Calculated properties

Task: estimate the B2GP-PLYP-D3(BJ)//ωB97X-D3(BJ) result for the gas-phase dissociative ionization e⁻ + Sc(allyl)3 → Sc(allyl)2⁺ + allyl + 2 e⁻ (remark: not checked against measurements).
Answer: thermochemical threshold energy at 0 K 8.33 eV

Task: estimate the LAK on r2SCAN geometries result for crystalline Si3Ge (P-4m2) with 7.5×10²⁰ cm⁻³ of Zn impurities at 6.25% Ge-site occupancy (ordered alloy, periodic dopants in charge state q = 0, undoped lattice parameters from r2SCAN, w/o SOC) (remark: the same calculation in HSE06 missed its lab check; the band is ill-defined at some k-points; the mass is rough, as the band is strongly mixed).
Answer: optical effective mass of the holes 0.426 m_e and unscreened plasma energy 2.21 eV

Task: estimate the DD-PBE0 on HSE06 geometries result for a complex of S at the O position and a vacancy on the Si sublattice in alpha-quartz silica (charge +1, spin 1/2, about C1 symmetry, nucleus: Si with 4 O at 1.58 to 1.82 Å, part of the defect, 5.61 Å from the atom with the most spin) (remark: this charge is never the stable one; the isotropic part lacks core polarization).
Answer: isotropic ²⁹Si hyperfine coupling a -0.01 MHz and axial ²⁹Si hyperfine coupling b (A∥ = a + 2b) -0.10 MHz

Q: What does HSE06 ΔSCF give for an O atom (bonded to 1 N at 1.49 Å, 1 Ga at 1.91 Å and 1 Zn at 2.19 Å; bonded to the added N; 6.0 Å into the amorphous InGa3Zn2O8 from the other interface) at an O vacancy with added N (charge +1; 6.7 Å into the amorphous InGa3Zn2O8 from the interface) in a stack of amorphous HfO2 on amorphous InGa3Zn2O8 (remark: atoms' shifts narrowly missed their lab check; one small model of the interface; includes a wider rearrangement of the stack)?
A: The core-level O 1s binding-energy shift (relative to the mean line inside the amorphous InGa3Zn2O8 without the defect) is 2.08 eV.

Q: What does r2SCAN+rVV10 give for the band of the bend of CH bonded to two C and Hf (mixed with the C-C stretch of CH bonded to two C and Hf; the 3rd highest in wavenumber of 6 such; 6 modes per cell) at the reacting site after the step Si-H* + Hf(MeCp)2Me(OMe) → Si-Hf(MeCp)2(OMe)* + CH4 on Si(100)-(2×1)-H phase with all dimers doubly occupied as H–Si–Si–H (cell area 1.2 nm²) (remark: the product may have lower forms)?
A: The harmonic wavenumber (intensity-weighted mean) is 1066 cm-1 and the harmonic wavenumber with D in place of H is 844 cm-1.

Task: estimate the ωB97X-D3(BJ) result for the formation of SnCl and CH3Cl from SnCl2 and CH3 via gas-phase abstraction.
Answer: reaction entropy at 298 K and 1 bar -12.6 J/(mol K) and zero-point contribution to the reaction enthalpy 19.0 kJ/mol

Task: estimate the DFT-HSE06 result for Hg on Si's site in 4H-SiC in P63mc (4H polytype, charge +1, spin 3/2, on the hexagonal site of Si, about C3v symmetry, nucleus: Si with 4 C at 1.86 to 1.88 Å, 1.86 Å from the atom with the most spin, mean of 3 alike, the higher in isotropic coupling's size of 2 such) (remark: the isotropic part lacks core polarization).
Answer: isotropic ²⁹Si hyperfine coupling a 6.53 MHz and axial ²⁹Si hyperfine coupling b (A∥ = a + 2b) -0.35 MHz

Task: estimate the r2SCAN on HSE06 geometries result for Hg at the Ga position in monoclinic gallium oxide (charge +1, spin 1, on the Ga site with 6 O at a mean 2.00 Å, about Cs symmetry, nucleus: Ga with 6 O at 1.91 to 2.13 Å, 3.19 Å from the atom with the most spin, mean of 2 alike) (remark: the isotropic part lacks core polarization; in a test radical the isotropic part was over 25% off the all-electron value).
Answer: isotropic ⁶⁹Ga hyperfine coupling a -18.7 MHz and axial ⁶⁹Ga hyperfine coupling b (A∥ = a + 2b) -0.09 MHz

Task: estimate the PBEsol + non-self-consistent spin-orbit coupling on rescaled r2SCAN geometries result for an isolated [100] wire in vacuum, 0.93 nm in diameter, of dimolybdenum nitride in I4_1/amd (24-atom Mo16N8 repeat unit, axial transport at 300 K) (remark: not checked against measurements).
Answer: ballistic conductance 5.05 G₀, ballistic conductance per cross-sectional area 0.587 ×10¹⁵ S/m², ratio to the bulk's ballistic conductance per area 0.624 and ratio to the bulk's conductivity (at the same constant relaxation time) 0.487

Task: estimate the CCSD(T)//ωB97X-D3(BJ) result for the gas-phase dissociative ionization e⁻ + LaCl3(OMe2) → LaCl2(OMe2) + Cl⁺ + 2 e⁻ (remark: not checked against measurements).
Answer: thermochemical threshold energy at 0 K 18.42 eV

Task: estimate the harmonic transition-state theory on optB88-vdW//rev-vdW-DF2 result for the reaction SiH4* → SiH3* + H* on Mo(321) precovered with 10.8 F per nm² (1.11 nm² cell) (remark: the same calculation in rev-vdW-DF2 missed its lab check on clean surfaces' barriers; the saddle has no imaginary mode on a rigid slab; the layer rearranges into a higher form than its reference, and a lower one may exist).
Answer: log10 of the reaction probability per collision from the gas (300 °C, if the layer doesn't block it) -0.6

Task: estimate the rev-vdW-DF2 result for AlH(CH3)2 adsorbed on the Al-terminated Al3Ti(110) surface pre-covered by 15.0 F nm⁻² (surface cell area 1.4 nm²) (remark: this method missed its lab check on clean surfaces; the surface itself rearranges; an adsorbed state may be short-lived; the layer has a lower arrangement that the search missed; may include a further rebuilding of the surface; it binds differently on the clean surface).
Answer: change in adsorption energy from the clean surface (positive if weaker) 0.51 eV

Task: estimate the r2SCAN on HSE06 geometries result for a complex of N at the O position and Cu in an interstitial position in monoclinic hafnium oxide (charge +1, spin 1/2, on the O site with 3 Hf at a mean 2.08 Å, about C1 symmetry, nucleus: Hf with 7 O at 2.04 to 2.23 Å and 1 Cu at 2.54 Å, 2.54 Å from the atom with the most spin) (remark: hardly checked against measurements for such a metal; the isotropic part lacks core polarization).
Answer: isotropic ¹⁷⁷Hf hyperfine coupling a -5.40 MHz and axial ¹⁷⁷Hf hyperfine coupling b (A∥ = a + 2b) -0.30 MHz

Task: estimate the optB86b-vdW on r2SCAN geometries result for Pd at the Si position in iridium monosilicide in Pnma (rich limits from the elemental reference phases or the onset of spontaneous vacancy formation, neglecting secondary compound phases) (remark: not checked against measurements).
Answer: solution energy (Ir-rich, Pd from bulk Pd) 1.57 eV and solution energy (Si-rich, Pd from bulk Pd) 2.87 eV

Task: estimate the RPBE result for an O vacancy near the nitrided SiO2/4H-SiC interface (polar faces) (2.1 Å into the amorphous SiO2 from interface 1, the Si face, (0001), of 4H-SiC against nitrided SiO2, total charge 0, reaction: Si-Si + HF → Si-F + H-Si) (remark: one path at one site in one model; an end point may not be fully relaxed; not checked against measurements).
Answer: forward barrier 0.96 eV, reverse barrier 2.87 eV and reaction energy (final less initial state) -1.92 eV

Q: What does PBEsol ΔSCF on HSE06 geometries give for an O atom (bonded to 2 Al at 1.76 Å and 1 Ga at 2.27 Å; 2.1 Å from the defect's centre; 0.9 Å into the amorphous Al2O3 from the interface) at an O vacancy (charge +2; 1.0 Å into the amorphous Al2O3 from the interface) in a stack of a-Al2O3 on (-201)-oriented β-Ga2O3 (remark: atoms' shifts narrowly missed their lab check; one small model of the interface; the glass has partly ordered)?
A: The core-level O 1s binding-energy shift (relative to the same atom without the defect) is 0.71 eV, the initial-state part of the O 1s shift (relative to the same atom without the defect) is 0.67 eV and the final-state (screening) part of the O 1s shift (relative to the same atom without the defect) is 0.04 eV.

Task: estimate the optB88-vdW//rev-vdW-DF2 result for OC(O)CC(O)O* → OC(O)CCO* + O* on Ir(100) (remark: not checked against measurements).
Answer: reaction energy (each species adsorbed separately) 0.33 eV

Task: estimate the rev-vdW-DF2//r2SCAN+rVV10 result for the reaction SiH2I2(g) → SiH2I* + I* (dissociative adsorption; the two halves go to facing atoms of two dimer rows) at whichever two nearby dimer atoms give the lowest path (bare Ge and bare Ge) on clean Ge(001)-(2×1) surface (2.56 nm² surface cell) (remark: not checked against measurements).
Answer: adsorption energy before reaction (negative if bound) -0.67 eV, reaction energy (from the separated reactants to the product) -1.74 eV and reaction energy (from the separated reactants to the product, at the best site found) -2.00 eV

Q: What does r2SCAN ΔSCF give for an O atom (neighbours Zn at 1.88 Å (which has 4 O), In at 2.10 Å (5 O), In at 2.13 Å (5 O)) in a-InZnO (In:Zn = 1:2) (pristine structure from quench run 4) (remark: not checked against measurements; a learned potential made the glass)?
A: The core-level O 1s binding-energy shift (relative to its element's mean in the defect-free film) is 0.08 eV.

Task: estimate the PBE0-D3(BJ) on r2SCAN+rVV10 geometries result for the reaction La-O + HCl → La-Cl + H-O of one molecule with one La-O bond in non-crystalline La2O3 (for a single typical 2.46 Å bond, target La 7-fold coordinated by O, leaving O 4-fold by La at 104°, 106° and 135° to the bond) (remark: a learned potential made the glass).
Answer: calculated gap of the cell at Γ (before the molecule comes) 5.51 eV

Q: What does PW6B95-D3(BJ)//ωB97X-D3(BJ) give for the gas-phase protolysis SiH(N(CH3)2)3 + HCOOH → SiH(N(CH3)2)2(OCHO) + HN(CH3)2?
A: The reaction enthalpy at 298 K is -44.0 kJ/mol.

Q: What does optB88-vdW//rev-vdW-DF2 give for loss of one F atom from adsorbed PF3 to the surface, forming PF2* and F*, on Al-terminated Ni2Al3(10-11) (remark: the same calculation in rev-vdW-DF2 missed its lab check; an adsorbate has partly split; no saddle, as the path falls straight to the products; further bonds break past the saddle; the top lies below the separated reactants or products)?
A: The energy of the proposed path's top above the adsorbed reactant is -0.01 eV.

Q: What does rev-vdW-DF2 give for Al(CH3CH(CH2)CH3)2 adsorbed on Al/Ru-terminated RuAl(110)?
A: The net Bader charge on the adsorbate is 0.65 e, the work function change on adsorption (one adsorbate per 1.01 nm²) is -0.70 eV and the highest harmonic wavenumber of the adsorbate is 3001 cm-1.

Task: estimate the TASK result for an Al vacancy near the interface of pseudomorphic Al0.25Ga0.75N on GaN(0001) (3.5 Å into the Al0.25Ga0.75N from interface 2, the N face, (000-1), of GaN against Al0.25Ga0.75N, at a site bonded to 4 N) (remark: one site in one model; one charge is only metastable; the defect moves or rebonds away from this site; a broken-symmetry spin state; the same calculation in HSE06 missed its lab check).
Answer: transition level above valence band of GaN (+2/+1) -0.33 eV

Task: estimate the DFT-r2SCAN result for a complex of N at the P position and O at the P position in zinc-blende indium phosphide in F-43m (charge -1, C1 but nearly Cs symmetry, atom: the defect's O, with 3 In as neighbours).
Answer: single-atom (Einstein) wavenumber (stiffest axis, with all other atoms held) 425 cm-1, single-atom (Einstein) wavenumber (middle axis, with all other atoms held) 368 cm-1 and single-atom (Einstein) wavenumber (softest axis, with all other atoms held) 147 cm-1

Q: What does TASK give for In_Hf near the a-HfO2/a-InGaZnO4 interface (site in the amorphous HfO2 film, 2.1 Å off interface 1, CN = 7 (O)) (remark: one site in one model; involves a charge at which the stack's own anions bond to each other; the same calculation in HSE06 missed its lab check)?
A: The effective correlation energy U (charge 0) is -0.16 eV.

Task: estimate the rev-vdW-DF2 on r2SCAN+rVV10 geometries result for the reaction Al-O + H2 → Al-H + H-O of one molecule with one Al-O bond in non-crystalline Zr2Al2O7 (Al–O scission at a site chosen as representative, 2.08 Å bond, target Al bound to 5 O, leaving-group O shared by 2 Al and 2 Zr at 91°, 94° and 109° to the cleaved bond) (remark: barely checked against measurements; a learned potential made the glass; other bonds change too; probably about 0.2 eV too low, to judge by coupled cluster on molecules; the search is unsure in glasses with a metal; a higher saddle may lie on the way).
Answer: transition-state energy (relative to the free gas and the empty glass) 2.13 eV and activation barrier (from the molecule's lowest state beside the bond) 0.97 eV

Q: What does r2SCAN+rVV10//rev-vdW-DF2 give for AlCl3 adsorbed on Al-terminated Al3Ta(110) precovered with 8.6 F per nm² (1.4 nm² cell) (remark: a rough estimate, and no saddle; the path's top lies elsewhere)?
A: The energy to press the molecule through the layer, relative to the gas is -0.18 eV.

Task: estimate the HISS result for a near-interface V_O–N defect in the m-HfO2(001)/a-SiO2 stack (defect depth 0.8 Å from interface 2, host m-HfO2) (remark: one site in one model; not checked against measurements).
Answer: binding energy (positive if bound) relative to a free N atom (charge +1 before and after) 3.84 eV, binding energy (positive if bound) relative to a free N atom (charge 0 before and after) 5.63 eV, binding energy (positive if bound) relative to a free N atom (charge -1 before and after) 8.49 eV and binding energy (positive if bound) relative to a free N atom (Fermi level at the CBM of monoclinic HfO2) 8.49 eV

Task: estimate the DD-PBE0 on HSE06 geometries result for a complex of Sc at the Al position and Zr at the Al position in wurtzite aluminum nitride (charge 0, spin 1/2, about C1 symmetry, nucleus: N with 3 Al at 1.86 to 1.89 Å and 1 Zr at 2.12 Å, 2.12 Å from the atom with the most spin).
Answer: isotropic ¹⁴N hyperfine coupling a 10.2 MHz, axial ¹⁴N hyperfine coupling b (A∥ = a + 2b) 1.72 MHz, quadrupole coupling eQVzz/h of ¹⁴N -0.95 MHz and net spin on the atom (in its Voronoi cell) 0.036 electrons

Q: What does DD-r2SCAN give for Ni on Ti's site in anatase TiO2 in I41/amd (net spin 2 μB at charge +2 and 1 μB at charge +1) (remark: the same atoms are lower as another defect; such values missed their lab check)?
A: The effective phonon energy (charge +2, along the +2/+1 configuration coordinate) is 35 meV, the relaxation energy (charge +1, from the geometry of charge +2) is 1.21 eV, the Huang Rhys factor (charge +1, from the geometry of charge +2) is 24, the effective phonon energy (charge +1, along the +2/+1 configuration coordinate) is 44 meV and the emission width at 0 K (electron capture at charge +2) is 0.52 eV.

Q: What does r2SCAN ΔSCF give for an O atom (neighbours Ga at 1.84 Å (which has 4 O), Ga at 1.85 Å (4 O), Ga at 2.01 Å (5 O)) in amorphous Ga-Zn oxide (Ga:Zn = 1:1) (defect-free, quenched sample 4) (remark: not checked against measurements; a learned potential made the glass)?
A: The core-level O 1s binding-energy shift (relative to its element's mean in the defect-free film) is 0.39 eV.